Simulation summary

When the reactant-side complex (gas-phase silylation, RhCl₃ + SiH₄ → Rh(SiH₃)Cl₂ + HCl) (singlet spin state) is calculated with ωB97X-D3(BJ), the r_H–Cl (bond formed during the reaction) is 2.52 Å and the MBO(H–Cl) for the bond formed during the reaction is 0.03.
When the aqueous cleavage of the Si-O bond of Si(OH)3-OB(OH)3⁻ (a cluster model of borosilicate glass) by acid hydrolysis with H3O⁺ (associative pathway, 3 additional explicit waters, etchant concentration 1 mol/L) is calculated with r2SCAN-D4/SMD//B3LYP-D4 (remark: this method missed its lab check), the ΔG$_{RC}$ relative to isolated reactants (T = 25 °C) is -26.2 kJ/mol, the Gibbs energy of activation Δ‡G for TS1 measured from the isolated reactants (formation of the Si-O bond, 25 °C) is 35.9 kJ/mol, the Gibbs free energy of the intermediate (adduct) relative to the separated reactants at 25 °C is 29.0 kJ/mol, the ΔG‡ of TS2 (Si–O scission with 2 H transfers, 25 °C) measured from the separated reactants is 33.1 kJ/mol and the free energy of the product complex with respect to the isolated reactants at 25 °C is -14.0 kJ/mol.
When the reaction Ge-H* + Ge2H6 → Ge-GeH2(GeH3)* + H2 on H/Si$_{0.5}$Ge$_{0.5}$(100)-(2×1) (two H per dimer, one on each atom) (supercell area 1.22 nm², p$_{gas}$ = 10 Pa) is calculated with transition-state theory on HSE06-D3(BJ)//r2SCAN+rVV10 (remark: r2SCAN+rVV10 missed its lab check on sticking probabilities; a lower path may exist; one random arrangement of the alloy), the log10 of the net rate per site in s⁻¹ at 150 °C, ignoring competing reactions is -16.5, the log10 of the net rate per site in s⁻¹ at 250 °C, ignoring competing reactions is -13.2, the log10 of the net rate per site in s⁻¹ at 350 °C, ignoring competing reactions is -11.0 and the log10 of the net rate per site in s⁻¹ at 450 °C, ignoring competing reactions is -9.3.
When wurtzite Al0.75Sc0.25N with Ga on 8.33% of the cation sites ((0001) film at -2% biaxial strain, one quasi-random Al32Sc12Ga4N48 cell, single domain) is calculated with r2SCAN+rVV10 (remark: not checked against measurements), the piezoelectric stress constant e33 is 1.55 C/m2, the piezoelectric stress constant e31 is -0.75 C/m2, the piezoelectric stress constant e15 is -0.42 C/m2 and the effective thin-film piezoelectric coefficient e$_{31}$,f is -1.43 C/m2.
When the Σ21 (4-21)[11-2] symmetric tilt grain boundary in rock-salt HfN is calculated with r²SCAN, the nearest-neighbor Hf-Hf distance (shortest) is 2.93 Å, the closest Hf-N approach is 2.12 Å and the nearest-neighbor N-N distance (shortest) is 2.93 Å.
We ran r²SCAN on an O atom (bonded to 2 Ga and 1 Zn; 2.81 Å from the defect) at interstitial H (charge -1; as a hydroxyl; nearest metals Zn at 2.5 Å, In at 2.9 Å, Ga at 3.3 Å, Ga at 3.4 Å and Zn at 3.6 Å) in reduced-density amorphous InGaZnO$_4$ (ρ = 4.75 g cm⁻³) (remark: such values missed their lab check; a learned potential made the glass; it may ionize in a larger cell; metals trap two of the electrons, and in HSE06 such forms are almost never as stable as charge +1) and found that its ¹⁷O C_Q is 5.50 MHz and its electric field gradient asymmetry parameter is 0.41.
We ran r2SCAN ΔSCF on an O atom (neighbours Zn at 1.92 Å (which has 4 O), In at 2.15 Å (6 O), In at 2.18 Å (6 O), In at 2.26 Å (6 O)) in a-InZnO (In:Zn = 1:1) (pristine structure from quench run 4) (remark: not checked against measurements; a learned potential made the glass) and found that its XPS chemical shift ΔE$_b$ of the O 1s level relative to its mean in the defect-free film is -0.34 eV.
We ran r²SCAN on amorphous gallium zinc oxide (1:5 Ga:Zn) with one O replaced by N (O site, pre-defect bonds 1.82/1.84 Å to Ga and 1.98 Å to Zn, E$_F$ = E$_C$, vs. ½N$_2$ and ½O$_2$) (remark: a learned potential made the glass; not checked against measurements, and a related check on crystals missed; one site in one model; the holes would rather be in the valence band) and found that its defect formation energy, q = +1 is 6.79 eV.
When P_As at the (111) intrinsic stacking fault in AlAs in F$\bar{4}$3m, No. 216 (defect charge of 0) is calculated with HSE06 on r2SCAN geometries (remark: not checked against measurements), the ΔE$_{seg}$ (site adjacent to the fault plane, nearest position, negative = segregation favored) is 0.004 eV and the segregation energy at the lowest-energy site near the fault (negative = bound) is 0.001 eV.
When the band of the bend of CH bonded to two C (mixed with the C-C stretch of CH bonded to two C; the highest in wavenumber of 7 such; one mode per cell) at the reacting site after the step O-H* + Hf(MeCp)2Me(OMe) → O-Hf(MeCp)2(OMe)* + CH4 on hydroxylated α-Al$_2$O$_3$(0001) surface with 15.3 bridging OH groups per nm² (A$_{cell}$ = 1.4 nm²) is calculated with GGA-PBEsol (remark: not checked against measurements; the product may have lower forms), the integrated IR absorption intensity per cell, polarised along the surface normal is 5.2 km/mol.
When Nb lattice sites left vacant at random in Al$_3$Nb in I4/mmm, No. 139 (D0₂₂ structure, 6.2 defects per 100 lattice sites, i.e. 25% of the Nb sublattice) is calculated with GGA-PBEsol, the typical nearest-neighbour Nb–Nb separation is 3.79 Å, the typical distance d(Nb–Al) to the closest Al atom is 2.70 Å and the typical nearest-neighbour Al–Al separation is 2.68 Å.
We ran dielectric-dependent range-separated hybrid r2SCAN on substitutional Ga on the N site (Ga_N) in freestanding monolayer h-BN (remark: a further charge may be stable) and found that its charge state with the lowest formation energy at midgap E$_F$ is 0.00 e, its maximum stable defect charge q$_{max}$ is 1 e and its q$_{min}$ (stable charge states) is -1 e.
When Gd-doped polar orthorhombic Hf$_{0.5}$Zr$_{0.5}$O$_2$ (Pca2₁) with Gd on 6.25% of cation sites and charge-compensating vacancies on 1.56% of O sites ((111) film, -2% biaxial strain, one Hf$_{15}$Zr$_{15}$Gd$_2$O$_{63}$ SQS, lowest-barrier unconstrained switching path found, 32 f.u.) is calculated with r2SCAN+rVV10 (remark: 4f levels left out), the volume per cation at the transition state is 33.44 Å³ and the theoretical band gap E$_g$ (at the transition state) is 3.68 eV.
We ran HSE06//r2SCAN+rVV10 on the reaction Cl(g) → Cl(surface) on Cl/GaAs(110) with 1.5 Cl atoms nm⁻² adsorbed on the originally clean surface (A = 1.35 nm² per surface cell) (remark: r2SCAN+rVV10 missed its lab check on metals) and found that its coverage-averaged reaction energy, 0 → this coverage is -2.78 eV.
When w-AlN:Sb with Sb at 33.3% of cation sites (zero external stress, random alloy modelled by one Al$_{32}$Sb$_{16}$N$_{48}$ SQS, no domain walls) is calculated with HSE06 (remark: the same calculation in r2SCAN+rVV10 missed its lab check; functionals disagree widely), the piezoelectric charge coefficient (d33) is 2.7 pm/V and the clamped-film piezoelectric coefficient d33,f along c is 2.41 pm/V.
We ran r2SCAN-D4//ωB97X-D3(BJ) on the gas-phase dissociation SnCl3(dmae) → SnCl2(dmae) + Cl (dmae: 2-dimethylaminoethoxo) (remark: not checked against measurements) and found that its bond cleavage energy at 0 K is 3.54 eV.